First-principles data

Compound & Symmetry & Case & Method & Remark & Result \\
\hline
MgTe$_{2}$O$_{5}$ & Pbcn, orthorhombic & p-type conduction & HSE06 + spin-orbit coupling & - & thermopower at 900 K for a doping level of 1e+18 cm⁻³ 600 uV/K; thermopower at 900 K for a doping level of 1e+19 cm⁻³ 403 uV/K; thermopower at 900 K for a doping level of 1e+20 cm⁻³ 212 uV/K; thermopower at 900 K for a doping level of 1e+21 cm⁻³ 70 uV/K \\
AgSn$_{2}$As$_{3}$ & Cc, monoclinic & CB electrons & HSE06 + spin-orbit coupling & - & thermopower at 900 K for a doping level of 1e+18 cm⁻³ -61 uV/K; thermopower at 900 K for a doping level of 1e+19 cm⁻³ -101 uV/K; thermopower at 900 K for a doping level of 1e+20 cm⁻³ -142 uV/K \\
BaHf(PO$_{4}$)$_{2}$ & P-3m1, trigonal & CB electrons & HSE06 + spin-orbit coupling & - & thermopower at 900 K for a doping level of 1e+18 cm⁻³ -606 uV/K; thermopower at 900 K for a doping level of 1e+19 cm⁻³ -409 uV/K; thermopower at 900 K for a doping level of 1e+20 cm⁻³ -218 uV/K; thermopower at 900 K for a doping level of 1e+21 cm⁻³ -64 uV/K \\
tungsten diselenide & P-6m2, hexagonal & p-type conduction & r2SCAN + spin-orbit coupling & The undoped crystal's own electrons and holes change the coefficient by 10 μV/K or more up to 10¹⁸ per cm³ at 900 K, and the second set's often at heavier doping and lower temperature too. Those values hang on the gap, and on giving electrons and holes the same relaxation time. r2SCAN usually makes a gap too narrow. HSE06 gives these bands a gap of 1.46 eV & thermopower at 900 K for a doping level of 1e+18 cm⁻³ 619 uV/K; thermopower at 900 K for a doping level of 1e+19 cm⁻³ 476 uV/K; thermopower at 900 K for a doping level of 1e+20 cm⁻³ 281 uV/K; thermopower at 900 K for a doping level of 1e+21 cm⁻³ 105 uV/K \\
Bi$_{3}$SbSe$_{6}$ & P2$_{1}$/m, monoclinic & CB electrons & HSE06 + spin-orbit coupling & - & thermopower at 900 K for a doping level of 1e+18 cm⁻³ -413 uV/K; thermopower at 900 K for a doping level of 1e+19 cm⁻³ -380 uV/K; thermopower at 900 K for a doping level of 1e+20 cm⁻³ -193 uV/K; thermopower at 900 K for a doping level of 1e+21 cm⁻³ -63 uV/K \\
K2(OH)Br & P21/m & electrons & r2SCAN + spin-orbit coupling & - & thermopower at 900 K for a doping level of 1e+18 cm⁻³ -528 uV/K; thermopower at 900 K for a doping level of 1e+19 cm⁻³ -332 uV/K; thermopower at 900 K for a doping level of 1e+20 cm⁻³ -151 uV/K \\
alpha-lithium metaaluminate & R-3m, rhombohedral & CB electrons & r2SCAN + spin-orbit coupling & - & thermopower at 900 K for a doping level of 1e+18 cm⁻³ -557 uV/K; thermopower at 900 K for a doping level of 1e+19 cm⁻³ -360 uV/K; thermopower at 900 K for a doping level of 1e+20 cm⁻³ -175 uV/K \\
Sr3LaTa3O12 & R3m & electrons & HSE06 + spin-orbit coupling & - & thermopower at 900 K for a doping level of 1e+18 cm⁻³ -727 uV/K; thermopower at 900 K for a doping level of 1e+19 cm⁻³ -529 uV/K; thermopower at 900 K for a doping level of 1e+20 cm⁻³ -334 uV/K; thermopower at 900 K for a doping level of 1e+21 cm⁻³ -159 uV/K \\